Computed values

HSE06 hybrid DFT predicts that KMo2O14P4 (P-1) has a size of the largest magnetic moment inside any molybdenum atomic sphere of 1.76 μB. r2SCAN meta-GGA predicts that Y2Rh5Al2Sn (P4/mbm) has an average Y Bader charge of 1.72 e, an average Rh Bader charge of -1.50 e, an average Al Bader charge of 1.81 e and an average Sn Bader charge of 0.44 e. r2SCAN+rVV10 predicts that Cl3InRbTl (C2/m) has an energy separation ΔE to the next valence band of 1.53 eV. r2SCAN meta-GGA gives Ba2SrTaO6 (C2/m) a net magnetic moment μ of 0.1 Bohr magnetons per atom.